DFT results

With ωB97M-V/SMD//B3LYP-D4 with no outer waters, we obtain for the aqueous species Ni(C₆H₅O)(H₂O)₅⁺ (octahedral, triplet, ligand bound by 1 phenolic O; ligand, in any protonation state: phenolate) a Wiberg bond order from Ni to the ligand's phenolic O of 0.23, a Ni–O_w Wiberg bond index (min) of 0.15 and a highest WBI among the Ni–H2O bonds of 0.16.
Calculations on [Ni(C₇H₄O₃)(H₂O)₄] dissolved in water (octahedral, triplet, ligand bound by 1 carboxyl O and 1 phenolic O; ligand, in any protonation state: salicylate) with ωB97M-V/SMD//B3LYP-D4 with no outer waters yield a Wiberg bond order from Ni to the ligand's phenolic O of 0.24, a Wiberg bond order of the Ni–O(carboxyl) bond of 0.22 and a Ni–O(H2O) WBI of 0.14.